Computed values

ZrBeN₂ (I4̄2d, #122) / r2SCAN / formation enthalpy -1.20 eV per atom
WCoCd₂O₆ (P2₁/c, #14) / r2SCAN+U / formation enthalpy -1.70 eV per atom
barium zinc oxysulfide (BaZnOS) (Cmcm, #63) / HSEsol / formation enthalpy -1.99 eV per atom
TaLi₂C₂ (P3̄m1, #164) / PBE / formation enthalpy 0.04 eV per atom